Compound; Symmetry; System; Method; Remark; Result
wurtzite GaN; P63mc; Ga on N's site, charge -1, spin 1/2, about Cs symmetry, nucleus: Ga with 3 N at 1.93 to 1.96 Å and 1 Ga at 2.26 Å, 2.26 Å from the atom with the most spin; HSE06 hybrid DFT; -; "CQ(⁶⁹Ga) -8.25 MHz; asymmetry parameter η 0.22; N↑ − N↓ in the atom's Voronoi cell 0.168 electrons; site-projected net spin of s character (PAW sphere) 0.037 electrons; p contribution to the site's PAW-sphere spin magnetisation 0.092 electrons; d-orbital spin population in the atom's PAW sphere 0.012 electrons"
interstitial H in the Cu(111) subsurface; -; 15.8 H/nm² adlayer (8 per cell), weakest-bound atom placed in its most stable position at most 2.15 Å beneath the surface, all others adsorbed; rev-vdW-DF2; metastable, as a structure with another adatom moved lies lower; "z(H) − z(top atoms of clean surface) -0.87 Å; H–Cu nearest-neighbour distance 1.77 Å; nearest-neighbor H–H distance between this atom and the rest of the layer 3.05 Å; AIM atomic charge q_H -0.23 e"
gas-phase electron-impact dissociative ionization AuCl + e⁻ → Cl⁺ + Au + 2e⁻; -; -; r²SCAN-D4//ωB97X-D3(BJ); not checked against measurements; thermochemical onset at 0 K 16.08 eV
CH3CHCH(ads) → CH2CHCH(ads) + H(ads) on Si-terminated RhSi(011) (MnP type, axes b < a < c); -; -; r²SCAN+rVV10//rev-vdW-DF2; the same calculation in rev-vdW-DF2 missed its lab check; Ea from the adsorbed reactant 0.97 eV